Calculated properties

the second transition state in the aqueous cleavage of the P-O bond of PO(OH)2-OPO(OH)2 (a cluster model of phosphosilicate glass) by H3PO4 (3 further explicit waters, etchant at 1 mol/L, associative path; at this point: P-O breaks and H transfer) was studied in ωB97M-V/SMD//B3LYP-D4, where its Wiberg bond order between the central P and the leaving O equals 0.31, its central P atomic charge (IAO) equals 2.25 e and its net atomic charge of the leaving O from IAO population analysis equals -1.02 e.